Calculated properties

When rhombohedral thallium neodymium telluride TlNdTe2 [#166] is calculated with r2SCAN+rVV10, the ΔEf is -1.25 eV atom⁻¹.
When SbAs3O6 [P213] is calculated with HSE, the ΔEf is -1.16 eV atom⁻¹.
We ran r2SCAN+U on BiVWO6 [Pna21] and found that its mass per unit volume is 8.10 g/cm^3 and its energy above the convex hull of competing phases is 16 meV/atom.
We ran r²SCAN on the (321) cubic ruthenium aluminum silicide Ru4AlSi3 surface [#229] and found that its γ_surf is 2.34 J/m^2.
We ran r2SCAN+U on monoclinic SrSeF [#12] and found that its average volume per atom is 21.9 Å³/atom.
When tetragonal lithium niobium oxide Li3NbO4 [#121] is calculated with r2SCAN+U, the bulk modulus K is 65 GPa.
When cinnabar-type HgSe [P3121] is calculated with HSEsol, the optical dielectric constant is 9.41, the frequency of the softest optical mode at the Brillouin-zone center is 24 cm⁻¹ and the wavenumber of the highest vibrational mode at the Brillouin zone center with TO–LO splitting is 240 cm⁻¹. Experimentally, HgSe (cubic, F-43m) has an electronic permittivity of 11.
When monoclinic TaAsP [#12] is calculated with r²SCAN, the ΔEf is -0.63 eV atom⁻¹.
When ScTiB4 [Pmmm] (spin-orbit: if heavy) is calculated with r²SCAN, the phonon-limited resistivity along the most conductive direction at room temperature is 7.80 uOhm cm, the ratio of the largest to the smallest principal resistivity is 1.33, the electrical resistivity due to phonon scattering at 77 K in the Ziman approximation, using r2SCAN with any correction for spin-orbit interaction is 0.24 uOhm cm, the phonon-limited TCR at room temperature (r2SCAN, including any SOC correction) is 0.547 % per K, the r2SCAN Drude scattering time τ of electrons at room temperature, including any SOC correction is 24.2 fs and the plasma energy ħω_p calculated with r2SCAN, including any SOC shift is 4.84 eV.
We ran Boltzmann equation in r2SCAN on RbTlZnSiTe4 [C2/c] (temperature: 300) and found that its directionally averaged lattice contribution to the thermal conductivity at room temperature (DFT, r2SCAN) is 0.23 W/(m·K), its worst-direction phonon thermal conductivity kph at room temperature (Boltzmann transport, r2SCAN) is 0.19 W/(m·K), its κL,max/κL,min at room temperature (r2SCAN, BTE) is 1.48, its r2SCAN BTE mode-averaged phonon linewidth normalized by frequency at room temperature is 6.56 % and its wave-like tunneling fraction of the lattice thermal conductivity at room temperature from the Boltzmann transport equation with r2SCAN is 51.13 %.
We ran Boltzmann equation in PET-OMat, on a structure that the potential relaxed and DFT didn't on CuRh2O4 [Fd-3m] (temperature: 300) and found that its ratio of coherences' conductivity κC to total lattice thermal conductivity at room temperature (Boltzmann equation, machine-learned force field) is 3.25 %, its MLIP-BTE ratio of four-phonon to total scattering for heat-conducting modes at room temperature is 9.6 %, its cutoff MFP giving half of the total lattice thermal conductivity at room temperature by the BTE with a machine-learned force field is 47.5 nm, its phonon thermal conductivity along a at room temperature from the BTE with MLIP force constants is 11.32 W/(m·K), its lattice thermal conductivity along the b axis at room temperature from the Boltzmann transport equation with a machine-learning potential is 11.32 W/(m·K) and its c-axis κ_lat at room temperature from Boltzmann transport with a machine-learned force field is 11.32 W/(m·K).
When cubic aluminum titanium nitride AlTi7N8 [#225] is calculated with r²SCAN, the mass per unit volume is 5.26 g/cm^3, the energy above the convex hull of competing phases is 72 meV/atom, the cohesive energy is 6.50 eV atom⁻¹ and the density of states at the Fermi level is 0.42 per eV per atom.
When Y2AlTeSeBr3Cl2 [C2] is calculated with HSE, the calculated band-gap energy is 3.56 eV.
When α-CF4 is calculated with HSE, the calculated direct band gap is 11.79 eV.
We ran r2SCANh on Rb4FeCrO8 [P21/m] and found that its average volume per atom is 18.3 Å³/atom.
When orthorhombic lithium ruthenium nitride LiRu7N [#44] is calculated with r²SCAN, the average volume per atom is 12.5 Å³/atom.